Computed values

Task: estimate the PET-OMat-S (machine-learned potential) result for tetragonal Cs$_{2}$PbCdBr$_{6}$ [P4/mmm, #123].
Answer: lowest optical phonon at the zone centre (negative if imaginary) -26.36 cm⁻¹

Q: What does BLYP give for CdZnS2 [P3m1]?
A: The lowest optical phonon at the zone centre (negative if imaginary) is 50.19 cm⁻¹.

Task: estimate the GFN1-xTB (tight binding) result for Al₂GaInP₄ [P-4m2, #115].
Answer: lowest optical phonon at the zone centre (negative if imaginary) 59.89 cm⁻¹

Q: What does GFN1-xTB (tight binding) give for In5P3As2 [R3m]?
A: The lowest optical phonon at the zone centre (negative if imaginary) is 17.15 cm⁻¹.